Calculated properties

Within a hydrogen-like model (on r2SCAN's band mass), O on N's site in Ti2ON2 (P1) (remark: a hydrogen-like estimate) is found to have a donor energy level below the bottom of the conduction band of 0.00 eV and a deepest defect level measured from the nearest band edge of 0.00 eV.

Within r2SCAN, against HSE06's band edges, O_{N} in AlBe2NO2 (R3m, rhombohedral) is found to have a donor energy level below the bottom of the conduction band of 1.89 eV, an acceptor level position above Ev of 4.98 eV and a deepest defect level measured from the nearest band edge of 1.89 eV.

Within r2SCAN+rVV10, against HSE06's band edges, V_{Se} in ordered Hg0.2Zn0.8Se (I-4, tetragonal) is found to have a donor energy level below the bottom of the conduction band of 1.26 eV and a deepest defect level measured from the nearest band edge of 0.58 eV.